compound & theory & remark & result \\
\hline
CH$_{3}$CHCH$_{2}$N(CH$_{3}$)CH$_{3}$* dissociation to CH$_{3}$CHCH$_{2}$* + N(CH$_{3}$)$_{2}$* on Ni$_{2}$Al$_{3}$(10$\bar{1}$1)-Al & optB88-vdW//rev-vdW-DF2 & the same calculation in rev-vdW-DF2 missed its lab check & energy barrier for the surface reaction from the adsorbed initial state 1.13 eV \\
CH$_{3}$CHCHC* dissociating to CH$_{2}$CHCHC* + H* on Al/Cu-terminated θ-CuAl$_{2}$(101) & RPBE//rev-vdW-DF2 & - & energy barrier for the surface reaction from the adsorbed initial state 1.34 eV \\
MoCl$_{4}$* → MoCl$_{3}$* + Cl* on the Mo/Si-terminated (110) surface of tetragonal MoSi$_{2}$ & rev-vdW-DF2 & this method missed its lab check & energy barrier for the surface reaction from the adsorbed initial state 0.67 eV; TS energy vs. gas-phase reactant -4.41 eV \\
splitting of surface-bound SiH$_{2}$CH$_{3}$ into surface-bound SiHCH$_{3}$ and one hydrogen adatom on the silicon/titanium-terminated (131) face of C54 TiSi$_{2}$ (a-axis shortest, c-axis longest) & r2SCAN+rVV10//rev-vdW-DF2 & the same calculation in rev-vdW-DF2 missed its lab check & energy barrier for the surface reaction from the adsorbed initial state 0.37 eV \\